{"compound": "Si", "system": "Sn-vacancy complex (v(Si)–Sn(Si)), charge 0, spin 1, about D3d symmetry, nucleus: Si with 4 Si at 2.36 to 2.39 Å, 3.92 Å from the atom with the most spin, mean of 6 alike", "method": "DD-PBE0 on HSE06 geometries", "remark": "the ground state is unsure; the isotropic part lacks core polarization", "isotropic hyperfine constant a(²⁹Si) [MHz]": -3.60, "b(²⁹Si) (A∥ = a + 2b) [MHz]": -0.92}